| compound | symmetry | case | functional | formation energy per atom [eV atom⁻¹] |
|---|---|---|---|---|
| AgGaSiO5 | P1 | - | r2SCAN meta-GGA | -1.78 |
| tantalum niobium selenide TaNb2Se5 | Cm | - | r2SCAN+rVV10 | -1.00 |
| magnesium hafnium tantalum oxide Mg4HfTa3O10 | P-1 | no spin | r2SCAN meta-GGA | -2.86 |
| cesium lead vanadium selenide CsPbVSe4 | P2_12_12_1 | - | r2SCAN+rVV10 | -0.92 |
| intermetallic VMo2Cr | P-3m1 | - | r2SCAN meta-GGA | -0.01 |
| barium lanthanum niobium arsenide Ba2La2NbAs5 | P-1 | - | r2SCAN meta-GGA | -1.17 |
| LuOF | P2_1/c | - | r2SCAN meta-GGA | -4.15 |
| copper mercury beryllium oxide Cu2HgBeO5 | P2_1/c | - | r2SCAN+rVV10 | -1.08 |
| lead bismuth magnesium oxide PbBi2MgO8 | Imm2 | - | r2SCAN meta-GGA | -1.26 |
| molybdenum oxide Mo5O12 | Pbcn | - | r2SCAN+U | -1.98 |
| NiFe2SiO6 | P-1 | - | r2SCAN+U | -2.01 |
| strontium niobium arsenide Sr3Nb2As4 | P2_1/m | - | r2SCAN meta-GGA | -1.02 |